DFT results

r²SCAN predicts that the (11-20) face of Ga2LaMgNi2 (P-3m1, trigonal) (6.3-Å-thick slab) has a ⟨dNN⟩ of 2.530 Å, a film thickness (nucleus to nucleus) of 4.296 Å and a min. internuclear distance of 2.368 Å.
r²SCAN predicts that neutral Tl_S in RbSTl (C2/m, monoclinic) (calculated in a cell of 36 atoms) has a calculated widest band gap in the vicinity of the Fermi level of 0.787 eV and a calculated HOMO-LUMO energy gap ΔEHL of 0.498 eV.
BEEF-vdW predicts that the (010) face of PdTa5 (Cmmm, orthorhombic) (6.7-Å-thick slab) (remark: doubtful) has a DOS within ~0.2 eV of EF of 1.336 states/eV per atom.
GGA-PBEsol predicts that Al4Ni3Ru (P4/mmm, tetragonal) has an elastic tensor component C33 of 226.0 GPa, an elastic tensor component C44 of 120.0 GPa, a Poisson's ratio νH in the Hill approximation of 0.311, a longitudinal wave speed cL in a polycrystal of 6.597 km/s, a polycrystalline transverse sound velocity of 3.456 km/s and a ΘD (elastic) of 500.6 K.
GGA-PBEsol gives Ge4LaSr (I-4m2, tetragonal) a unit cell dimension a of 4.477 Å, a cell parameter along the c axis of 14.37 Å, a volumetric mass density of 5.964 g/cm3, a ⟨dNN⟩ of 2.718 Å and a min. internuclear distance of 2.409 Å.
r²SCAN predicts that neutral Ag_In in AgIn2Sr (Cmcm, orthorhombic) (calculated in a cell of 32 atoms) has a DOS within ~0.4 eV of EF of 0.382 states/eV per atom.
r²SCAN gives Co2Cu2Pt (Immm, orthorhombic) a DOS within ~0.2 eV of EF of 0.768 states/eV per atom, a spin polarization ratio near the Fermi energy of -58.97 % and a largest on-site spin moment of 1.992 μ_B.
GGA-PBEsol predicts that As2Bi2S7Sn (Cm, monoclinic) has a volume of 22.3 Å^3/atom.
PBEsol+SOC predicts that the (100) surface of NdNiSb2 (P4/nmm) (4.3 Å film) has a vacuum work function of 3.93 eV.
r²SCAN predicts that Mg7Pd2Ag (P3m1) has a formation energy of -0.28 eV atom⁻¹.
r²SCAN+rVV10 predicts that Co_Pt (next to 8 Al, 1 Cu, 4 Ni and 1 Pt) in Al6CuNi3Pt2 (Cm, monoclinic) (1 out of 6) has a substitution energy of 1.09 eV.
SCAN+rVV10 predicts that ErGa4V2 (I4/mmm, tetragonal) has a DOS within ~0.2 eV of EF of 0.494 states/eV per atom, a spin polarization ratio near the Fermi energy of 0.48 % and a largest on-site spin moment of 3.104 μ_B.
r²SCAN predicts that the (010) face of Al3Fe3Mn2 (Immm, orthorhombic) (7.9-Å-thick slab) (remark: doubtful) has a vacuum work function of 4.73 eV.
rVV10 gives a sheet of CoBr2 (P-3m1) (1 layer) an electron affinity of 5.77 eV.
PET-OMat-S (machine-learned potential) predicts that Al2BGaInP5 (Cm, monoclinic) has a volume of 20.0 Å^3/atom.
vdW-DF2 gives the (100) face of Ag8In (I4/mmm, tetragonal) (17.3-Å-thick slab) (remark: doubtful: it includes the strain energy of another functional's geometry) a γ_surf of 0.71 J m-2.